Computed values

compound; space group; method; shear elastic modulus [GPa]; Young's modulus [GPa]
MgInAlS4; P2/m; r2SCAN+rVV10; 20; 52
Be12Sn2O15; P3m1; r2SCAN meta-GGA; 128; 314